First-principles data

InRh2Y3 (P4/mmm) | PET-MAD-S 1.6 (machine-learned potential) | lowest optical-branch frequency at the BZ center (negative for an imaginary mode) 54.69 cm^-1
MoO10V2W (P-4) | WC (remark: doubtful) | largest atomic spin magnetic moment 0.450 μB
SmCu2In (Fm-3m) | HSE06 hybrid DFT (remark: not the ground state) | D(E) averaged from about 0.2 eV below to about 0.2 eV above E_F 0.839 states/eV per atom | spin polarization P close to the Fermi level 16.09 %
ordered ZnS0.25Te0.75 (P3m1), Ga-for-Zn substitution (site 4 of 4), 1 out of 16 | DFT (PBEsol) | calculated energy gap between occupied and unoccupied states 0.000 eV
AgCd2InS4 (Cm) | DFT-LDA | calculated energy gap between occupied and unoccupied states 0.039 eV
Ca4Co3MgS8 (Fmm2) | r2SCAN meta-GGA | D(E) averaged from about 0.4 eV below to about 0.4 eV above E_F 0.268 states/eV per atom | spin polarization P close to the Fermi level -26.76 % | largest atomic spin magnetic moment 2.270 μB
Al2As2Ga3N3 (C2) | HSE06 hybrid DFT | average bond length from Ga to its 2 closest atoms 2.018 Å | average bond length from Al to its 2 closest atoms 1.908 Å
In3O2Sr7 (P2/m), neutral vacant In site (next to 12 Sr), vs. pure elements, 24 atoms/cell | HSE06 hybrid DFT (remark: doubtful: it includes the strain energy of another functional's geometry) | E_f 2.5 eV
Ag12CuIn3 (P4/mmm), neutral O interstitial, vs. pure elements, 32 atoms/cell | HSE06 hybrid DFT (remark: doubtful: it includes the strain energy of another functional's geometry) | E_f 0.1 eV
O8SnV3 (P2), neutral vacant vanadium site (site 2 of 3), 24-atom supercell | r2SCAN meta-GGA | mean outward displacement of first-shell atoms from the defect site 0.205 Å | largest atomic shift in the host crystal 0.322 Å
Ir6MnTi5 (P2/m) | DFT (PBEsol) (remark: not the ground state) | minimum atomic pair distance r_min 2.618 Å
Au3Cu3PdSn5 (Cm), neutral Au-on-Sn antisite defect (site 2 of 5), vs. pure elements, 36 atoms/cell | r2SCAN meta-GGA (remark: doubtful) | E_f 0.6 eV